We ran LAK on r2SCAN geometries on an H atom (neighbours Zn at 1.65 Å (which has 4 O), Zn at 1.82 Å (5 O); nearest O at 2.73 and 2.73 Å) at interstitial H (charge -1; as H on metal; nearest metals Zn at 1.6 Å, Zn at 1.8 Å, Ga at 3.0 Å, Zn at 3.4 Å and Zn at 3.4 Å) in amorphous InGaZnO4 (cooled at 3 K/ps) (remark: such values missed their lab check, which had only other elements; a learned potential made the glass; usually not the lowest form at this charge; includes a lasting rearrangement of the glass) and found that its quadrupole coupling C_Q of ²H is 0.042 MHz and its field-gradient asymmetry η is 0.73.